First-principles data

| Crystal | System | Functional | Remark | Result |
|---|---|---|---|---|
| non-crystalline In-Zn oxide of metal composition In:Zn = 1:2 | O atom (of a hydroxyl; neighbours Zn at 2.11 Å (which has 5 O), Zn at 2.13 Å (4 O), In at 2.32 Å (5 O); H at 0.989 Å; 0.99 Å from the defect) at interstitial H (charge +1; as a hydroxyl; nearest metals Zn at 2.4 Å, Zn at 2.5 Å, Zn at 2.6 Å, In at 2.7 Å and Zn at 3.0 Å), broadening = 1 eV, energy calibrated to expt. ZnO peak | r2SCAN with half a core hole | not checked against measurements; a learned potential made the glass | oxygen K-shell absorption cross-section σ at the spectrum's only peak 1.93 Mb |
| amorphous multicomponent oxide with In, Ga and Zn cations in a mole ratio of 1:4:1 | O atom (neighbours Ga at 1.85 Å (which has 4 O), Ga at 2.01 Å (5 O), In at 2.04 Å (6 O)), defect-free, melt-quenched sample 7, broadened by 1 eV, energy scale aligned to the experimental peak of ZnO | r2SCAN with half a core hole | not checked against measurements; a learned potential made the glass | σ_peak (O K-edge absorption, 1st of 2 peaks) 0.92 Mb; O K-edge XAS peak cross-section (peak 2 of 2) 1.07 Mb |